When the elementary step cyclo[CCHCHCH(O)CHCH]* → cyclo[CCCHCH(O)CHCH]* + H* on the Ru(10-15) surface is calculated with RPBE//rev-vdW-DF2 (remark: not checked against measurements), the reaction energy (each species adsorbed separately) is 0.06 eV.